Simulation summary

r2SCAN with spin–orbit coupling run on Na6MnO4 [P6_3mc, No. 186] finished: magnetic anisotropy constant = -0.0018 MJ/m³, magnetic anisotropy energy = -0.0017 meV per magnetic atom
DFT (r2SCAN) run on Ba7Ir(BO3)6 [R-3, No. 148] finished: sizes of spin moments (with spin-orbit coupling, Ir) = 0.27 μB, net spin moment (with spin-orbit coupling) = 0.58 μB per formula unit
r2SCAN with HSE06 band edges run on BaZrO3 [R-3c], V on Zr's site, in the growth that favours it most finished: formation energy with Fermi level in mid gap = 0.55 eV
DD-RSH-CAM run on Sr3SbBO3 [P63/mmc], Li on Sr's site, site 4f at 1/3 2/3 0.61 (remark: further charges may be stable) finished: transition level above valence band (0/-1) = 0.98 eV, transition level below conduction band (0/-1) = 2.53 eV
r2SCAN with HSE06 band edges run on MgZn7O8 [Cm], interstitial H, in the growth that favours it most finished: formation energy with Fermi level in mid gap = 0.48 eV
DFT (r2SCAN) run on La3IrIn3Sn2 [P-62m, No. 189] finished: field gradient's asymmetry (La) = 0.99, field gradient Vzz (Ir) = 7.00 ×10²¹ V/m², field gradient's asymmetry (Ir) = 0.00
DFT (r2SCAN) run on amorphous Bi0.4Nb0.19Te0.41O1.895 (remark: a learned potential made the glass) finished: static dielectric constant = 26.482
r2SCAN with HSE06 band edges run on hexagonal InGaO3 [P6_3/mmc, No. 194], Cl_{O}, Wyckoff 4f, x = 1/3, y = 2/3, z = 0.09, chemical potentials most favourable to this defect (remark: further charges may be stable) finished: formation energy with Fermi level in mid gap = 0.67 eV
DFT (r2SCAN) run on SrZnV2O7 [P2_1/c, No. 14] finished: electron polaron mass = 14 m_e
HSE06 with spin–orbit coupling run on KLiO [Cmce], holes finished: highest power factor over relaxation time (300 K) = 32 ×10¹⁰ W/(m K² s), highest power factor over relaxation time (600 K) = 47 ×10¹⁰ W/(m K² s), highest power factor over relaxation time (900 K) = 49 ×10¹⁰ W/(m K² s)
r2SCAN+U run on SmVO3 [P2_1/c, No. 14] finished: net moment without 4f moments = 0.00 μB per formula unit
r2SCAN with HSE06 band edges run on GaAl2P3 [Cc, No. 9], Va_{Ga}, growth conditions giving the lowest defect formation energy (remark: further charges may be stable) finished: formation energy with Fermi level at valence band top (charge +3) = 1.53 eV, formation energy with Fermi level at valence band top (charge +2) = 2.11 eV, formation energy with Fermi level at valence band top (charge +1) = 2.62 eV